monoclinic Ga2O3, defect pair of a zirconium dopant on a gallium site and the oxygen vacancy by r2SCAN meta-GGA → (+1/0) donor level above the valence band 3.12 eV
Tl2HfSe3 (P21/m), selenium vacancy, 2e site (0.13, 0.25, 0.69) by DD-RSH-CAM (remark: further charges may be stable) → (+2/+1) double donor level above the valence band 0.56 eV, (+2/+1) double donor level below the conduction band 0.53 eV, (+1/0) donor level above the valence band 0.77 eV, (+1/0) donor level below the conduction band 0.32 eV
corundum (Al2O3), defect pair of a chlorine dopant on an oxygen site and a lanthanum dopant on an aluminum site by r2SCAN meta-GGA → (+2/+1) double donor level above the valence band -0.01 eV
Cu2HgSiTeS3 (Cm), fluorine dopant on a sulfur site, site multiplicity 4, Wyckoff letter b, coordinates 0.35, 0.28, 0.21 by HSE06 hybrid DFT → (+1/-1) transition level above the valence band 1.08 eV, (+1/-1) transition level below the conduction band 0.12 eV